substitutional F on the O site in the TiN(001)/m-HfO2(010)/TiN(001) MIM stack, O-rich by 3.7 per nm², 2.0 Å from the electrode's outer plane at interface 1, at a site bonded to 2 Hf + 1 Ti, 9.4×10¹³ per cm² | PBEsol (remark: one site in one model; not checked against measurements) | defect formation energy at the electrode Fermi level, referenced to F2 and O2 molecules -0.26 eV